## Pbam Ru5Si3(100) on Fd-3m Ge(100), fit 3
r2SCAN+rVV10 with HSE06 band edges results
remark: this method failed a lab check: a barrier's change between two metals on one substrate
n-type Schottky barrier height: 0.719 eV
p-type Schottky barrier height: -0.0477 eV

## RuAl (100)/SnO2 (110)
r2SCAN+rVV10 with HSE06 band edges results
remark: this method failed a lab check: a barrier's change between two metals on one substrate
n-type Schottky barrier height: -0.148 eV
p-type Schottky barrier height: 3.00 eV

## Fm-3m LaBi(100) on Fm-3m Li2Te(110)
r2SCAN+rVV10 with HSE06 band edges results
remark: this method failed a lab check: a barrier's change between two metals on one substrate
n-type Schottky barrier height: 1.12 eV
p-type Schottky barrier height: 1.80 eV

## Cmcm CrB(010) on F-43m ZnSe(110)
r2SCAN+rVV10 with HSE06 band edges results
remark: this method failed a lab check: a barrier's change between two metals on one substrate
n-type Schottky barrier height: 0.671 eV
p-type Schottky barrier height: 1.67 eV

## Ti5Si4 (100)/Li2S (111)
r2SCAN+rVV10 with HSE06 band edges results
remark: this method failed a lab check: a barrier's change between two metals on one substrate
n-type Schottky barrier height: 1.18 eV
p-type Schottky barrier height: 3.14 eV

## BaNbO3 (100)/ScF3 (100)
r2SCAN+rVV10 with HSE06 band edges results
remark: this method failed a lab check: a barrier's change between two metals on one substrate
n-type Schottky barrier height: 0.936 eV
p-type Schottky barrier height: 7.86 eV

## Co2FeAl (111)/CdCl2 (0001)
r2SCAN+rVV10 with HSE06 band edges results
remark: this method failed a lab check: a barrier's change between two metals on one substrate
n-type Schottky barrier height: 0.141 eV
p-type Schottky barrier height: 4.72 eV

## Ti6O (10-10)/ScNbO4 (010)
r2SCAN+rVV10 with HSE06 band edges results
remark: this method failed a lab check: a barrier's change between two metals on one substrate
n-type Schottky barrier height: 1.18 eV
p-type Schottky barrier height: 3.96 eV

## monolayer WSSe (Se side down) on VN(100)
r2SCAN+rVV10 with HSE06 band edges results
remark: this method failed a lab check: a barrier's change between two contacts, against spectra
n-type Schottky barrier height: 0.565 eV
p-type Schottky barrier height: 1.36 eV

## In (110)/HgCdO2 (100)
r2SCAN+rVV10 with HSE06 band edges results
remark: this method failed a lab check: a barrier's change between two metals on one substrate
n-type Schottky barrier height: -0.0688 eV
p-type Schottky barrier height: 1.92 eV

## Al2O3 (01−12) (corundum structure) covered by Re (0001)
r2SCAN+rVV10 with HSE06 band edges results
n-type Schottky barrier height: 4.01 eV

## BAs (110) covered by ZrN
r2SCAN with HSE06 band edges results
remark: this method failed a lab check: a barrier's change between two contacts on one III–V crystal; this method failed a lab check: a barrier's change between two nitrides or other such compounds on Si or Ge
n-type Schottky barrier height: 1.37 eV
p-type Schottky barrier height: 0.395 eV

## Nb5Se4 (110)/MgSe (100)
r2SCAN+rVV10 with HSE06 band edges results
remark: this method failed a lab check: a barrier's change between two metals on one substrate
n-type Schottky barrier height: 0.594 eV
p-type Schottky barrier height: 1.94 eV

## Im-3m Fe(110) on Pnma SrSnO3(001), fit 2
r2SCAN+rVV10 with HSE06 band edges results
remark: this method failed a lab check: a barrier's change between two metals on one substrate
n-type Schottky barrier height: -0.0833 eV
p-type Schottky barrier height: 3.66 eV

## TiSi2 (111) [Fddd]/TeO2 (101)
r2SCAN+rVV10 with HSE06 band edges results
remark: this method failed a lab check: a barrier's change between two metals on one substrate
n-type Schottky barrier height: 1.71 eV
p-type Schottky barrier height: 2.42 eV

## In (110)/GaAs (110)
r2SCAN+rVV10 with HSE06 band edges results
remark: this method failed a lab check: a barrier's change between two metals on one substrate
n-type Schottky barrier height: 0.877 eV
p-type Schottky barrier height: 0.429 eV
experimental value: In on GaAs: Schottky barrier for electrons 0.83 eV (300 K, n-type; average where reported values spread), Schottky barrier for holes 0.55 eV (single crystal, (110) face, in situ cleaved, p-type, UPS)

## Cr2AlC (0001)/Xe (111)
r2SCAN+rVV10 with HSE06 band edges results
remark: this method failed a lab check: a barrier's change between two metals on one substrate
n-type Schottky barrier height: 3.25 eV
p-type Schottky barrier height: 3.72 eV

## HfRu (100)/ZnO (10-10)
r2SCAN+rVV10 with HSE06 band edges results
remark: this method failed a lab check: a barrier's change between two metals on one substrate
n-type Schottky barrier height: -0.217 eV
p-type Schottky barrier height: 2.74 eV

## α-W (110)/rhombohedral Al2O3 (01-12)
r2SCAN+rVV10 with HSE06 band edges results
remark: this method failed a lab check: a barrier's change between two metals on one substrate
n-type Schottky barrier height: 3.66 eV
p-type Schottky barrier height: 4.54 eV
experimental value: W on Al2O3: Schottky barrier for electrons 3.9 eV (film, STM hot-electron injection)

## Co2FeAl (110)/LaGaO3 (001), fit 2
r2SCAN+rVV10 with HSE06 band edges results
remark: this method failed a lab check: a barrier's change between two metals on one substrate
n-type Schottky barrier height: 1.72 eV
p-type Schottky barrier height: 3.79 eV

## TiO2 (101) (rutile structure) covered by V (110)
r2SCAN+rVV10 with HSE06 band edges results
n-type Schottky barrier height: 0.439 eV

## ZnS (110) covered by Ti5Ge3
r2SCAN with HSE06 band edges results
remark: this method failed a lab check: a barrier's change between two contacts on one III–V crystal; this method failed a lab check: a barrier's change between two nitrides or other such compounds on Si or Ge
n-type Schottky barrier height: 1.31 eV
p-type Schottky barrier height: 2.04 eV

## TiSi (210)/BeS (110)
r2SCAN+rVV10 with HSE06 band edges results
remark: this method failed a lab check: a barrier's change between two metals on one substrate
n-type Schottky barrier height: 1.68 eV
p-type Schottky barrier height: 2.40 eV

## Y2C3 (100)/CaSe (100)
r2SCAN+rVV10 with HSE06 band edges results
remark: this method failed a lab check: a barrier's change between two metals on one substrate
n-type Schottky barrier height: 1.20 eV
p-type Schottky barrier height: 1.65 eV

## hexagonal Co (0001)/hexagonal BN (0001)
r2SCAN+rVV10 with HSE06 band edges results
remark: this method failed a lab check: a barrier's change between two metals on one substrate
n-type Schottky barrier height: 2.41 eV
p-type Schottky barrier height: 3.11 eV

## AlP (110) covered by NiGa
r2SCAN with HSE06 band edges results
remark: this method failed a lab check: a barrier's change between two contacts on one III–V crystal; this method failed a lab check: a barrier's change between two nitrides or other such compounds on Si or Ge
n-type Schottky barrier height: 0.705 eV
p-type Schottky barrier height: 1.55 eV

## YTaO4 (010) (M′-fergusonite structure) covered by V (110)
r2SCAN+rVV10 with HSE06 band edges results
n-type Schottky barrier height: 1.33 eV

## Pt (111)/rhombohedral Ga2O3 (0001)
r2SCAN+rVV10 with HSE06 band edges results
remark: this method failed a lab check: a barrier's change between two metals on one substrate
n-type Schottky barrier height: 1.87 eV
p-type Schottky barrier height: 2.77 eV
experimental value: Pt on Ga2O3 (β): Schottky barrier for electrons 1.39 eV (single crystal, (100) face, 298 K, I-V thermionic emission)

## In (101)/HfSiO4 (100)
r2SCAN+rVV10 with HSE06 band edges results
remark: this method failed a lab check: a barrier's change between two metals on one substrate
n-type Schottky barrier height: 2.28 eV
p-type Schottky barrier height: 5.01 eV

## LuMg (100)/NaCl (100)
r2SCAN+rVV10 with HSE06 band edges results
remark: this method failed a lab check: a barrier's change between two metals on one substrate
n-type Schottky barrier height: 0.827 eV
p-type Schottky barrier height: 5.86 eV

## P63/mmc Os(10-10) on Fm-3m MgO(100)
r2SCAN+rVV10 with HSE06 band edges results
remark: this method failed a lab check: a barrier's change between two metals on one substrate
n-type Schottky barrier height: 3.47 eV
p-type Schottky barrier height: 3.22 eV

## BeO (10−10) (wurtzite structure) covered by W (110)
r2SCAN+rVV10 with HSE06 band edges results
n-type Schottky barrier height: 5.24 eV